Crystal, Symmetry, System, Functional, Result
rhombohedral Li4RaSb2, R-3m, +0.5% biaxial strain in the (0001) plane, HSE06, lattice parameter along the a axis 4.813 angstrom; lattice parameter c 26.86 angstrom; calculated density 4.596 g cm⁻³; ⟨dNN⟩ 2.930 angstrom; minimum first-shell distance around Sb 2.797 angstrom; maximum distance from Sb to its first-shell neighbors 3.044 angstrom
Be2Cd2Se3S, Cm, -, r²SCAN, low-frequency dielectric constant 9.5
trigonal HgPbSnSe3, P3m1, -, r²SCAN, V/N 26.7 Å^3/atom
rhombohedral TiNb5C3, R3, -, HSE06, DOS near EF (about ±0.2 eV) 0.428 states/eV per atom